First-principles data

[DFT-PBEsol] rhombohedral Na4CdAs2 [R-3m]: bulk modulus B_0 = 22 GPa
[DFT (r2SCAN)] MgAlAsSe [R3m]: bulk modulus B_0 = 61 GPa
[r2SCAN+D3(BJ)] tetragonal strontium indium oxide (SrIn2O4) [I4/mmm]: bulk modulus B_0 = 133 GPa
[r2SCAN+rVV10] tetragonal ZnCoTe2 [P-4m2]: bulk modulus B_0 = 22 GPa
[rVV10] trigonal Mo2SSeTe2 [P3m1]: bulk modulus B_0 = 46 GPa
[SevenNet-0 (machine-learned potential)] orthorhombic Mg3VO4 [Cmmm]: bulk modulus B_0 = 117 GPa
[DFT-PBEsol] NaTlHg2Sb2 [P-3m1]: bulk modulus B_0 = 26 GPa
[PET-OMAD-S (machine-learned potential)] tetragonal CuTi2Sb3 [P-4m2]: bulk modulus B_0 = 99 GPa
[PET-OMat-S (machine-learned potential)] trigonal RbTlZn2P2 [P-3m1]: bulk modulus B_0 = 36 GPa
[PET-OMat-S (machine-learned potential)] tetragonal TaPd2Cu [I4/mmm]: bulk modulus B_0 = 214 GPa
[MACE-MPA-0 (machine-learned potential)] tetragonal FeCo2Al3 [I4/mmm], I4/mmm configuration, 67% heteroatomic pairs: bulk modulus B_0 = 185 GPa
[DFT-PBEsol] monoclinic Cu2CdIn2Se5 [Cm]: bulk modulus B_0 = 60 GPa
[hybrid DFT (HSE06)] hexagonal CdWN2 [P63/mmc], lattice parameters set to ZnWN2 values: bulk modulus B_0 = 471 GPa
[PET-OMat-S (machine-learned potential)] tetragonal Ti2TaAl [P4/mmm]: bulk modulus B_0 = 120 GPa
[DFT-PBEsol] tetragonal CrPd12Zn3 [P4/mmm]: bulk modulus B_0 = 185 GPa
[DFT (r2SCAN)] orthorhombic VCr [Imma]: bulk modulus B_0 = 233 GPa
[Stillinger-Weber (force field)] tetragonal ordered Cd0.25Zn0.75Se [I-42m]: bulk modulus B_0 = 64 GPa
[PET-OMAD-S+D3(BJ) (machine-learned potential)] trigonal InSbSSe2 [P3m1]: bulk modulus B_0 = 54 GPa
[MACE-MPA-0+D3(BJ) (machine-learned potential)] rhombohedral CdHg2Zn2Te5 [R3m]: bulk modulus B_0 = 44 GPa
[DFT-PBEsol] SrSe2 [Pnma]: bulk modulus B_0 = 43 GPa
[DFT-PBEsol] Ru2IrO6 [P-3m1]: bulk modulus B_0 = 318 GPa
[DFT-PBEsol] cubic LiLuPtGe [F-43m], lattice parameters set to LiLuNiGe values: bulk modulus B_0 = 191 GPa
[PET-OMat-S (machine-learned potential)] orthorhombic Ta3VNi2 [Fmm2]: bulk modulus B_0 = 201 GPa
[PET-OMat-S (machine-learned potential)] tetragonal CaScAl6 [P4/mmm]: bulk modulus B_0 = 67 GPa
[PET-OMat-S (machine-learned potential)] Fe3CoMnNi [P4mm]: bulk modulus B_0 = 180 GPa
[SevenNet-l3i5 (machine-learned potential)] tetragonal KNi2Se2 [I4/mmm], lattice parameters set to KNi2S2 values: bulk modulus B_0 = 44 GPa
[rVV10] orthorhombic CoOBr [Pmmn]: bulk modulus B_0 = 57 GPa
[SevenNet-l3i5 (machine-learned potential)] TaTiC [R3m]: bulk modulus B_0 = 165 GPa
[SevenNet-l3i5+D3(BJ) (machine-learned potential)] tetragonal ordered In0.8Ga0.2N [I-4]: bulk modulus B_0 = 140 GPa
[PET-OMAD-S (machine-learned potential)] orthorhombic GeSc2S4 [Cmme]: bulk modulus B_0 = 70 GPa
[DFT-PBEsol] rhombohedral WPt3 [R-3m]: bulk modulus B_0 = 293 GPa
[PET-OMAD-S+D3(BJ) (machine-learned potential)] rhombohedral LaH2I [R-3m]: bulk modulus B_0 = 47 GPa